gallium mononitride, defect pair of calcium substituting for gallium and beryllium substituting for gallium, charge -1, spin 1/2, about C1 symmetry, nucleus: N with 1 Be at 1.80 Å, 2 Ga at 1.96 to 1.98 Å and 1 Ca at 2.25 Å, with the most spin
functional: r²SCAN on HSE06 geometries
remark: in a test radical the isotropic part was over 25% off the all-electron value
a_iso(¹⁴N): 51.9 MHz
¹⁴N anisotropic hyperfine constant b (A∥ = a + 2b): 35.2 MHz

aluminium nitride, strontium substituting for aluminum, charge 0, spin 1/2, about Cs symmetry, nucleus: N with 3 Al at 1.90 to 1.93 Å and 1 Sr at 2.28 Å, with the most spin
functional: DD-PBE0 on HSE06 geometries
a_iso(¹⁴N): 24.6 MHz
¹⁴N anisotropic hyperfine constant b (A∥ = a + 2b): 36.1 MHz
e²Qq/h (¹⁴N): 4.87 MHz
site spin magnetisation (Voronoi-cell integration): 0.751 electrons

β-Si3N4 (P63/m), Hg on Si's site, charge -1, spin 1/2, about Cs symmetry, nucleus: N with 2 Si at 1.66 Å and 1 Hg at 2.07 Å, 3.19 Å from the atom with the most spin
functional: HSE
a_iso(¹⁴N): 13.9 MHz
¹⁴N anisotropic hyperfine constant b (A∥ = a + 2b): 5.20 MHz
e²Qq/h (¹⁴N): -2.20 MHz
nuclear quadrupole coupling asymmetry η: 0.39
site spin magnetisation (Voronoi-cell integration): 0.098 electrons
s-projected spin magnetization within the atom's PAW sphere: 0.006 electrons

Si2N2O (Cmc21), Mn on Si's site, charge 0, spin 3/2, about C1 symmetry, nucleus: N with 2 Si at 1.71 to 1.72 Å and 1 Mn at 1.82 Å, 1.82 Å from the atom with the most spin
functional: PBEsol on HSE06 geometries
a_iso(¹⁴N): -3.16 MHz
¹⁴N anisotropic hyperfine constant b (A∥ = a + 2b): -1.15 MHz
e²Qq/h (¹⁴N): -2.12 MHz
site spin magnetisation (Voronoi-cell integration): 0.066 electrons

c-boron nitride, defect pair of a boron vacancy defect and oxygen substituting for nitrogen, charge +1, spin 3/2, about C3v symmetry, nucleus: N with 3 B at 1.53 Å, with the most spin, mean of 3 alike
functional: r²SCAN on HSE06 geometries
remark: a state with opposed spins is lower; not HSE06's ground state; in a test radical the isotropic part was over 25% off the all-electron value
a_iso(¹⁴N): 20.1 MHz
¹⁴N anisotropic hyperfine constant b (A∥ = a + 2b): 12.3 MHz